## β-Si3N4(0001) with 6.0 NH2 and 6.0 NH per nm², etch step (*N)2(*NH)Si(NH2) + FNO(g) → (*N)2(*NH)SiF + NH2(NO)(g) (FNO replacing NH2), 1.50 nm² cell
transition-state theory on r²SCAN+rVV10 results
remark: this method missed its lab check on barriers; a lower path may exist
log10 of the rate of crossing the barrier in s⁻¹ (from the gas at 1 Torr, per free site, 25 °C): -6.3
log10 of the rate of crossing the barrier in s⁻¹ (from the gas at 1 Torr, per free site, 250 °C): -3.4
log10 of the rate of crossing the barrier in s⁻¹ (from the gas at 1 Torr, per free site, 600 °C): -1.8
log10 of the rate constant of crossing the barrier in s⁻¹ (from the adsorbed state, 25 °C): -1.6
log10 of the rate constant of crossing the barrier in s⁻¹ (from the adsorbed state, 250 °C): 3.9
log10 of the rate constant of crossing the barrier in s⁻¹ (from the adsorbed state, 600 °C): 6.8

## hydroxylated (101) surface of α-cristobalite SiO2, 4.9 OH nm⁻², all single silanols, reaction O-Hf(C5H5)(NMe2)2* + HCOOH → O-Hf(C5H5)(NMe2)(O2CH)* + HNMe2 (co-reactant's ligand exchange; following O-H* + HfCp(NMe2)3 → O-Hf(C5H5)(NMe2)2* + HNMe2; the grafted Hf is bonded to one O of the surface), surface cell area 1.63 nm²
transition-state theory on RPBE//r²SCAN+rVV10 results
remark: r2SCAN+rVV10 missed its lab check on barriers
log10 of the rate of crossing the barrier in s⁻¹ (from the gas at 1 Torr, per free site, 100 °C): -3.6
log10 of the rate of crossing the barrier in s⁻¹ (from the gas at 1 Torr, per free site, 200 °C): -2.6
log10 of the rate of crossing the barrier in s⁻¹ (from the gas at 1 Torr, per free site, 300 °C): -2.0
log10 of the rate of crossing the barrier in s⁻¹ (from the gas at 1 Torr, per free site, 400 °C): -1.5

## silicon (100)-(2×1) with a single hydrogen on each dimer atom, etch step (*Si)2(*SiH)SiH + HF(g) → (*Si)2(*SiH)SiF + H2(g) (HF replacing H), surface unit cell of 1.18 nm²
transition-state theory on RPBE//r²SCAN+rVV10 results
remark: r2SCAN+rVV10 missed its lab check on barriers
log10 of the rate of crossing the barrier in s⁻¹ (from the gas at 1 Torr, per free site, 25 °C): -19.1
log10 of the rate of crossing the barrier in s⁻¹ (from the gas at 1 Torr, per free site, 250 °C): -9.5
log10 of the rate of crossing the barrier in s⁻¹ (from the gas at 1 Torr, per free site, 600 °C): -4.3

## H-terminated Si0.5Ge0.5(001)-(2×1) at the in-plane lattice parameter of Si (−2.0% strain), reaction SiCl2(g) + H* → SiHCl2* (insertion in a surface bond) at a surface Si atom, surface cell area 2.36 nm²
transition-state theory on RPBE//r²SCAN+rVV10 results
remark: not checked against measurements; one random arrangement of the alloy
log10 of the rate of crossing the barrier in s⁻¹ (from the gas at 1 Torr, per free site, 400 °C): -4.6
log10 of the rate of crossing the barrier in s⁻¹ (from the gas at 1 Torr, per free site, 600 °C): -3.2
log10 of the rate of crossing the barrier in s⁻¹ (from the gas at 1 Torr, per free site, 800 °C): -2.3
log10 of the rate of crossing the barrier in s⁻¹ (from the gas at 1 Torr, per free site, 1000 °C): -1.6